Compound	Case	Theory	Remark	Simultaneous adsorption energy of both reactant molecules (below zero when bound) [eV]	Energy of reaction for infinitely separated reactants and products [eV]	Reaction energy ΔE_r (free reactants to adsorbed products, desorption excluded) [eV]	Energy required to desorb the volatile reaction product [eV]
H-terminated Si₀.₅Ge₀.₅(100)-(2×1) with one H per dimer atom	etch step (*Ge)(*Si)(*SiH)Ge(OH) + H2O(g) + H2O(g) → (*Si)(*SiH)Ge(OH)2 + *GeH + H2O(g) (H2O breaking the Ge-Ge back bond, with a second H2O as the proton's relay), initial Ge coordination: O 1.81, Si 2.40, Si 2.47, Ge 2.45 Å, 2.45 Å bond broken, cell area 1.22 nm²	RPBE//r2SCAN+rVV10	not checked against measurements; one random arrangement of the alloy	-0.11	1.01	0.98	0.03